Computed values

Co diffusion along the Σ17 (410)[001] symmetric tilt grain boundary in fcc Cu by RPBE (remark: the same calculation in r2SCAN missed its lab check) → energy of Co in the substitutional position above its ground-state configuration there 0.00 eV, energy of the Co–vacancy pair on the Cu lattice sites above the Co ground-state configuration there 0.35 eV, ΔE of the Co interstitial or interstitialcy vs. the most stable Co configuration there 0.24 eV